First-principles data

amorphous InGaZnO4 cooled from the melt at 3 K/ps, In atom (neighbours O at 2.10, 2.11, 2.19, 2.26, 2.32 and 2.51 Å; nearest metal Ga at 3.22 Å; 4.41 Å from the defect) at interstitial H (charge 0; as H on metal; nearest metals Zn at 1.7 Å, Zn at 1.8 Å, Ga at 2.9 Å, Zn at 3.4 Å and Zn at 3.5 Å)
functional: DFT (r2SCAN)
remark: a learned potential made the glass; this form is never the stable one in HSE06
s-projected atomic spin population (PAW sphere): -0.003 electrons
p spin population ρp inside the atom's PAW sphere: -0.001 electrons
atomic d spin population ρd within the PAW radius: 0.003 electrons